{"compound": "single Ru adatom on free-standing pristine graphene under 2% biaxial tensile strain", "method": "RPBE on r2SCAN+rVV10 geometries", "remark": "the same calculation in r2SCAN+rVV10 missed its lab check; the saddle is unconfirmed", "energy relative to the free atom (at the transition state for passing through) [eV]": 5.97}
{"compound": "reaction WOCl4(g) + e⁻ → WOCl3⁺(g) + Cl⁻(g) + e⁻", "method": "ωB97M-V//ωB97X-D3(BJ)", "remark": "not checked against measurements", "thermochemical threshold energy at 0 K [eV]": 7.33}
{"compound": "Si(100)-(2×1), with one H on each dimer atom versus amorphous SiO2 with 4.1 OH per nm²", "system": "initial uptake of MoCl5 after the inhibitor trimethoxy(propyl)silane (100 Pa; a layer with a one-molecule gap in each cell wherever it stays), precursor at 10 Pa", "method": "transition-state theory on r2SCAN+rVV10 (no better than guessing on published processes)", "remark": "this method missed its lab check on sticking probabilities; first steps on ideal surfaces, not a film's selectivity; one patch of a glass that a learned potential made; the slab has a lower form; this approach missed its lab check on selectivity; uptake on SiO2 may be too low", "log10 of the uptake rate on H-terminated Si over that on SiO2 (250 °C)": -3.8, "log10 of the uptake rate on H-terminated Si over that on SiO2 (400 °C)": -2.9, "log10 of the uptake rate on H-terminated Si over that on SiO2 (550 °C)": -2.3}
{"compound": "an isolated pair of neutral Ca and Te atoms", "system": "lowest electronic state found", "method": "scalar-relativistic r2SCAN", "highest occupied orbital energy (0.25 Å apart) [eV]": -3.03, "highest occupied orbital energy (0.3 Å apart) [eV]": -4.28, "highest occupied orbital energy (0.35 Å apart) [eV]": -4.43, "highest occupied orbital energy (0.4 Å apart) [eV]": -4.41, "highest occupied orbital energy (0.45 Å apart) [eV]": -4.30, "highest occupied orbital energy (0.5 Å apart) [eV]": -3.55}